Within r2SCAN on r2SCAN+rVV10 geometries, a C atom (in C6H16HfN2; bonded to 3 H and N; one of 2 alike) of the adsorbed product of the step O-Hf(NEtMe)3* + H → O-Hf(NEtMe)2* + HNEtMe (earlier: Hf(NEtMe)4 binds at O-H and loses NEtMe as HNEtMe) on α-cristobalite SiO2(101) with 4.9 single silanols per nm² (coverage 0.61 per nm²) (remark: the product may have lower forms) is found to have a Bader charge of C (ground state) of 0.37 e, a Bader charge of C (with the core hole, counting its charge) of -0.75 e and an adsorbate's gain of Bader electrons with the core hole (which overstates the charge transfer) of 0.13.